WCl5 adsorbed on monolayer MoS2 (freestanding), molecular adsorption, coverage 0.72 nm⁻²; HSE06-D3//r2SCAN+rVV10 (remark: not checked against measurements); adsorption energy, negative when adsorption is favourable -0.80 eV
BH2Cl_ads on cobalt (0001); r2SCAN+rVV10//rev-vdW-DF2 (remark: the same calculation in rev-vdW-DF2 missed its lab check); surface binding energy of the adsorbate, Eb (negative if bound) -2.19 eV; formation energy w.r.t. BH3(g) + HCl(g) + H2(g) -3.14 eV
Si2Cl6/a-Si3N4 (4.3 NH2 nm⁻², 4.3 NH nm⁻²), molecular adsorption, coverage 0.86 nm⁻²; RPBE-D3//r2SCAN+rVV10 (remark: not checked against measurements; one small patch, and a learned potential made the glass; the surface is metastable, as it has a lower form); adsorption energy, negative when adsorption is favourable -0.89 eV
trimethylgallium, Ga(CH3)3, on bare Mo(110), molecular adsorption, coverage 0.89 nm⁻²; RPA@PBEsol//r2SCAN+rVV10 (remark: not checked against measurements; at best metastable, as a reacted form is lower in r2SCAN+rVV10); adsorption energy, negative when adsorption is favourable -1.44 eV
HexSH adsorbed on Si(100)-(2×1), with one OH and one H on each dimer, and every OH on the same side of the row, molecular adsorption, coverage 0.85 nm⁻²; rev-vdW-DF2//r2SCAN+rVV10 (remark: not checked against measurements); adsorption energy, negative when adsorption is favourable -0.75 eV
Co(EtCp)2 adsorbed on hydroxylated α-Al2O3(0001), with 15.3 bridging OH per nm², molecular adsorption, coverage 0.73 nm⁻²; HSE06-D3//r2SCAN+rVV10 (remark: not checked against measurements); adsorption energy, negative when adsorption is favourable -1.09 eV
TiCl4 over fluorinated c-Y2O3(111) (bixbyite, 3.1 F_br per nm²), molecular adsorption, coverage 0.52 nm⁻²; RPBE-D3//r2SCAN+rVV10 (remark: not checked against measurements; partly dissociated, with a bond stretched by over 18%; a bond of the surface opens); adsorption energy, negative when adsorption is favourable -1.90 eV
SiCl3CH2CHCH2 adsorbed on RhSi(011) (MnP type, b < a < c setting) with Si termination; RPBE//rev-vdW-DF2 (remark: the same calculation in rev-vdW-DF2 missed its lab check); surface binding energy of the adsorbate, Eb (negative if bound) 0.12 eV; formation energy with CH4(g), SiH4(g), HCl(g) and H2(g) as reference species 1.25 eV